In3GaTeSe3 [P3m1], neutral Se vacancy (site 3 of 3), 32-atom cell by PBE+D3(BJ) => average outward movement of the atoms coordinating the defect site -0.288 Å, largest displacement magnitude among host-lattice atoms 0.294 Å
InGaSe2 [R3m], neutral Se vacancy (next to 3 In), under -1.6% of biaxial strain in the (0001) plane (on the ordered crystal's own axes), 28-atom cell by PBE+D3(BJ) => average outward movement of the atoms coordinating the defect site -0.316 Å, largest displacement magnitude among host-lattice atoms 0.373 Å
Ge1 O8 Sn3 [Cmmm, No. 65], neutral tin monovacancy (VSn) (site 1 of 2), calculated in a cell of 24 atoms by DFT (PBE) => average outward movement of the atoms coordinating the defect site 0.077 Å, largest displacement magnitude among host-lattice atoms 0.118 Å
rhombohedral chromium(III) chloride, neutral chlorine monovacancy (VCl), calculated in a cell of 32 atoms by rVV10 => average outward movement of the atoms coordinating the defect site 0.177 Å, largest displacement magnitude among host-lattice atoms 0.179 Å
Al2 Ga1 In1 O6 [R3, No. 146], neutral gallium monovacancy (VGa), calculated in a cell of 40 atoms by DFT (PBE) => average outward movement of the atoms coordinating the defect site 0.169 Å, largest displacement magnitude among host-lattice atoms 0.209 Å
bromargyrite (silver bromide), neutral bromine monovacancy (VBr), calculated in a cell of 32 atoms by DFT (r2SCAN) => average outward movement of the atoms coordinating the defect site -0.830 Å, largest displacement magnitude among host-lattice atoms 0.830 Å
bismuth oxyselenide [I4/mmm, No. 139], neutral bismuth monovacancy (VBi), calculated in a cell of 25 atoms by DFT (PBEsol) => average outward movement of the atoms coordinating the defect site 0.150 Å, largest displacement magnitude among host-lattice atoms 0.152 Å
Li2 Nb1 O6 Ta1 [R3, No. 146], neutral niobium monovacancy (VNb), calculated in a cell of 40 atoms by DFT (PBE) => average outward movement of the atoms coordinating the defect site 0.285 Å, largest displacement magnitude among host-lattice atoms 0.801 Å
SnSi2Ge3 [P1], neutral Ge-on-Sn antisite (site 2 of 2), 24-atom cell by DFT (PBEsol) => average outward movement of the atoms coordinating the defect site -0.110 Å, largest displacement magnitude among host-lattice atoms 0.150 Å
C5 Mo4 Ti4 [Cm, No. 8], neutral carbon monovacancy (VC) (site 1 of 4), calculated in a cell of 26 atoms by DFT (PBE) => average outward movement of the atoms coordinating the defect site 0.022 Å, largest displacement magnitude among host-lattice atoms 0.073 Å
Ni3Fe [I4/mmm], neutral Ni vacancy (site 1 of 2), 32-atom cell by DFT (PBE) => average outward movement of the atoms coordinating the defect site -0.025 Å, largest displacement magnitude among host-lattice atoms 0.055 Å
Ge3 Si1 [P$\bar{6}$m2, No. 187], neutral germanium monovacancy (VGe) (site 1 of 3), calculated in a cell of 32 atoms by DFT (PBEsol) => average outward movement of the atoms coordinating the defect site -0.303 Å, largest displacement magnitude among host-lattice atoms 0.314 Å